PET-MAD gives Hf4N3 (R-3m) (temperature: 1600) a maximum minus minimum axial CTE (300–1600 K, uMLIP MD) of 0.9 10⁻⁶/K. PET-MAD gives CaAs2O6 (P-31m) (temperature: 1600) a maximum minus minimum axial CTE (300–1600 K, uMLIP MD) of 1.7 10⁻⁶/K.